β-Si3N4(0001) with 6.0 × 10¹⁴ NH2/cm² and 6.0 × 10¹⁴ NH/cm², etch step (*N)2(*NH)Ge(NH2) + HCl(g) → (*N)2(*NH)GeCl + NH3(g) (HCl replacing NH2; Ge in place of the reacting Si atom), cell area 1.50 nm²
functional: HSE06-D3(BJ)//r2SCAN+rVV10 with a CCSD(T) cluster correction
remark: r2SCAN+rVV10 missed its lab check on barriers; a higher saddle may lie on the way; the saddle covers only a later part of the step; the saddle covers only part of the step
reverse barrier from the adsorbed products: 1.38 eV

oxygen vacancy near the a-HfO2/a-SiO2 interface (model 2), 1.0 Å into the amorphous HfO2 from interface 1, total charge 0, reaction: the O vacancy + H2 → 2 H on its cations
functional: r²SCAN
remark: one path at one site in one model; the H2 is bound to the site; not checked against measurements
reverse barrier: 1.30 eV